Calculated properties

## monoclinic Li2H4TeO6 (space group C2/m)
r2SCAN+rVV10 results
bulk elastic modulus: 56 GPa

## orthorhombic GaCuLi2K2Se4 (space group Ibam)
HSE06 results
calculated minimum direct band gap: 2.65 eV
calculated SOC-corrected band gap: 2.59 eV
ρ: 3.78 g/cc
energy above the convex hull of competing phases: 4 meV per atom